Calculated properties

According to r2SCAN+rVV10, the (100) surface of KOH·4H2O (space group P21/c) (ending in H over OH2, from the bulk band edges) has an ionization potential of 5.75 eV.
At the r2SCAN level, tantalum(IV) oxide(11-1) (space group P2₁/c) (top layer O, then O and Ta) shows a surface formation energy of 1.33 J m-2.